DFT results

ScVO8Se2 [P2_1/c], oxygen self-interstitial (O(i)), under the most favorable growth conditions for the defect by r²SCAN with HSE06 band edges (remark: further charges may be stable) -> formation energy (EF = Eg/2) 1.45 eV
calcium iridium oxide Ca2IrO4 [Cmmm], (0 1 0) facet, terminated by IrO2 over O by r²SCAN -> work function Φ 5.21 eV
CdIn2S4 [Fd-3m], (310) surface, ending in half a plane of InS2 over S, from the bulk band edges by r²SCAN -> EA 4.88 eV
Cs2CuF6 [I4/mmm], (112) surface, ending in 2 F over Cs2CuF2 by r²SCAN -> occupied surface-state energy referenced to the valence band top 0.24 eV, direction-averaged surface stress (tensile positive) 0.1 N/m
orthorhombic Ca3AsN, calcium self-interstitial (Ca(i)) by r²SCAN with HSE06 band edges (remark: further charges may be stable) -> (+2/+1) charge transition level above the VBM 1.67 eV, (+2/+1) charge transition level below the CBM 0.04 eV, (+1/0) charge transition level above the VBM 1.69 eV, (+1/0) charge transition level below the CBM 0.01 eV
Ca2Ba3Si2N6 [C2/c], substitutional aluminum on the silicon site (Al(Si)) by r²SCAN with HSE06 band edges -> full width at half maximum of the emission band at 300 K for electron capture at charge 0 0.38 eV
calcium platinum silicide CaPtSi [P2_13], (1 1 0) facet, terminated by 2 Ca over CaPtSi by r²SCAN -> work function Φ 2.83 eV
tritin tetraoxide [P2_1/c], substitutional fluorine on the oxygen site (F(O)), Wyckoff position 4e at (0.23, 0.68, 0.5) by HSE06 -> (+1/-1) charge transition level above the VBM 2.02 eV, (+1/-1) charge transition level below the CBM 0.49 eV
ZnSe2O5 [Pbcn], C on O's site, site 4c at 0 0.43 0.25 by DD-RSH-CAM -> (+4/+3) charge transition level above the VBM 1.79 eV, (+4/+3) charge transition level below the CBM 3.82 eV, (+1/0) charge transition level above the VBM 3.11 eV, (+1/0) charge transition level below the CBM 2.51 eV, (0/-2) charge transition level above the VBM 3.33 eV, (0/-2) charge transition level below the CBM 2.28 eV
alpha-Al2O3 [R-3c], F on O's site next to Zr on Al's site by HSE06 (remark: some electrons of F_O–Zr_Al(-3) may be the host's own) -> pair binding energy for F(O)′ + Zr(Al)′ + e⁻ -> (F(O)-Zr(Al))′′′ (energy cost of separating the pair) 2.76 eV
CrNbN [P4/nmm], (110) surface, ending in CrNbN over CrNbN by r²SCAN -> specific surface energy 1.93 J m⁻²
yttrium oxysulphate (0 0 1) [C2/c], terminated by Y over O, from the bulk band edges by r²SCAN -> ionization energy 5.74 eV
YbPdGa [Pnma], (100) surface, ending in half a plane of Yb over Yb and, on the other side, ending in half a plane of Yb over Ga by r²SCAN -> averaged surface energy E_surf 1.21 J m⁻², average of the principal surface stresses (mean of both faces, tension positive) 0.9 N/m
β-Ga2O3 [C2/m], Cl on O's site next to interstitial H by r²SCAN -> (+2/0) charge transition level above the VBM 3.21 eV
layered RhLiO2 (10-14), terminated by RhLiO2 over RhLiO2, from the bulk band edges by r²SCAN -> EA 2.62 eV
tantalum tin antimonide Ta6SnSb [Pm-3], (1 0 0) facet, terminated by half a layer of Ta2Sb over Ta by r²SCAN -> work function Φ 4.19 eV
Fe3Co [Cmcm], (110) surface, ending in 2 Fe over FeCo by r²SCAN -> outward relaxation of surface Fe atoms relative to the slab center -0.07 Å
potassium vanadium oxide K2V3O8 [P4bm], (1 0 0) facet, terminated by K over O and VO, from the bulk band edges by r²SCAN+U -> ionization energy 5.25 eV
potassium bismuth copper sulfide KBi2CuS4 [Cmc2_1], hydrogen interstitial (H(i)) by HSE06 -> (+1/0) charge transition level above the VBM 1.50 eV, (+1/0) charge transition level below the CBM 0.00 eV
Dy2O3 [Ia-3], As on Dy's site, site 8a at 0 0 0 by r²SCAN with HSE06 band edges -> zero-phonon line for hole capture in charge state -2 3.91 eV, structural relaxation energy after a defect of charge -2 captures a hole 1.09 eV, mean phonon energy ħω for hole capture at q = -2 45 meV, Huang–Rhys factor (lower bound) for hole capture in the -2 charge state 24.2, classical activation energy for non-radiative capture of a hole by the defect with charge -2 1.83 eV, free-to-bound emission peak (radiative hole capture, initial q = -2) 2.82 eV
manganese rhodium germanide MnRhGe [Ima2], (1 1 0) facet, terminated by Rh over Mn by r²SCAN -> work function Φ 4.35 eV
yttrium rhodium carbide YRh3C [Pm-3m], (1 0 0) facet, terminated by Rh2C over YRh by r²SCAN -> work function Φ 5.26 eV
lanthanum indium oxide La3InO6 [Cmc2_1], lanthanum self-interstitial (La(i)), under the most favorable growth conditions for the defect by r²SCAN with HSE06 band edges (remark: further charges may be stable) -> E_f(q = +3, EF = E_VBM) -4.69 eV, E_f(q = +2, EF = E_VBM) -1.49 eV, E_f(q = +1, EF = E_VBM) 1.14 eV
diamond-cubic carbon, migration of the iron interstitial, singly positive, unpaired electrons: 1 by RPA+ on HSE06's orbitals -> ΔEm for three-dimensional migration 1.24 eV
Sc2ZnS4 thiospinel (1 1 0), terminated by half a layer of ScS2 over ZnScS2, from the bulk band edges by HSE06 -> ionization energy 6.68 eV
strontium yttrium fluoride SrYF5 [C2/c], hydrogen interstitial (H(i)) by HSE06 -> (+1/-1) charge transition level above the VBM 6.34 eV, (+1/-1) charge transition level below the CBM 3.14 eV
La2CuSe4O12 [P2_1/c], neutral vacancy on the selenium sublattice (V(Se)), 4e site (0.13, 0.17, 0.37), under Se-rich conditions by r²SCAN -> formation energy 4.77 eV
GdBiO4 [P21/c], (001) surface, ending in O over GdO by r²SCAN -> occupied surface-state energy referenced to the valence band top 0.40 eV, direction-averaged surface stress (tensile positive) 0.2 N/m
orthorhombic germanium(II) sulfide [Pnma], substitutional phosphorus on the sulfur site (P(S)) by r²SCAN+rVV10 with HSE06 band edges -> unpaired-electron count n_unp at a net charge of 0 1, unpaired-electron count n_unp at a net charge of -1 0.00
beta-NaFeO2-type magnesium silicon nitride, silicon antisite on the magnesium site (Si(Mg)), under the most favorable growth conditions for the defect by r²SCAN with HSE06 band edges -> E_f(q = +2, EF = E_VBM) -3.89 eV, E_f(q = +1, EF = E_VBM) 0.16 eV, E_f(q = 0, EF = E_VBM) 3.83 eV, E_f(q = -1, EF = E_VBM) 8.62 eV, E_f(q = -2, EF = E_VBM) 13.62 eV, E_f(q = -3, EF = E_VBM) 19.53 eV
β-digallium triselenide [Cc], vacancy on the selenium sublattice (V(Se)), 4a site at (0.13, 0.41, 0.36) by r²SCAN with HSE06 band edges -> emission FWHM at 300 K for hole capture in charge state -1 0.38 eV
zirconium tin selenide Zr5Sn3Se [P6_3/mcm], (0001) facet, terminated by half a layer of Zr2Se over Zr3Sn3 by r²SCAN -> outward relaxation of surface Zr atoms relative to the slab center -0.29 Å, outward relaxation of surface Se atoms relative to the slab center 0.18 Å